According to SOGGA, HgPb2ZnTe4 (C2/m) has a volume per atom of 28.3 Å³/atom.